Computed values

## AgCuCdSiS4 (No. 82)
r2SCAN results
m_e*: 0.21 m0

## Ag3Cu (No. 221)
r2SCAN results
remark: doubtful
average Fermi velocity: 10.41 10⁵ m/s